Calculated properties

DFT (LDA) gives Ag$_2$CdSe$_4$ (No. 88) (at 8 GPa) a volume per atom of 20 Å³/atom. DFT-r2SCAN predicts that GeZrSnO$_6$ (No. 8) has a ρ$_{calc}$ of 5.738 g/cm³, an average nearest-neighbor distance of 1.977 Å, a lattice parameter a of 14.59 Å, a cell length b of 3.111 Å, a c-axis length of 4.830 Å and a β angle of the conventional unit cell of 91.60 °. DFT-r2SCAN gives GaAlB$_2$N$_4$ (No. 160) (at 3 GPa) a lattice parameter a of 2.855 Å, a c-axis length of 28.22 Å, a ρ$_{calc}$ of 4.360 g/cm³, an average nearest-neighbor distance of 1.658 Å, a smallest first-neighbour distance of nitrogen of 1.509 Å and a longest center-to-vertex distance in the N coordination polyhedron of 1.926 Å. DFT-PBEsol gives TlSiP (No. 160) a compression modulus of 64 GPa. DFT-r2SCAN gives WRuCu$_2$ (No. 38) a ΔH$_f$ of 0.2 eV/atom. PET-MAD-S 1.6 (machine-learned potential) gives CuGa$_3$As$_2$Se$_2$ (No. 115) (at 4.5 GPa) a lowest Γ-point phonon frequency excluding acoustic modes (imaginary reported as negative) of 55.48 1/cm. DFT-PBEsol predicts that InGa$_2$PSb$_2$ (No. 156) (remark: without LO-TO splitting) has a top zone-centre optical mode of 334 1/cm. optPBE-vdW gives LaCuAs (No. 194) a lowest Γ-point phonon frequency excluding acoustic modes (imaginary reported as negative) of 77.82 1/cm. DFT-HSE06 gives TiNbAl (No. 194) a lowest Γ-point phonon frequency excluding acoustic modes (imaginary reported as negative) of 127.2 1/cm. HSE12 gives HgIn$_4$Sb$_4$S (No. 160) (ε_[1-100] = +1%, uniaxial) a volume per atom of 33 Å³/atom. DFT-r2SCAN gives InSn$_3$ (No. 139) a ΔH$_f$ of 0.2 eV/atom. DFT-PBEsol gives TaTiCo$_6$ (No. 123) a density of states N(E) averaged over approximately E$_F$ ± 0.2 eV of 1.156 states/eV per atom, a G$_{VRH}$ of 138.7 GPa, a Young's modulus E in the Hill approximation of 352.6 GPa, an elastic stiffness c11 of 379.6 GPa, an elastic stiffness c12 of 197.2 GPa and an elastic stiffness c13 of 197.1 GPa.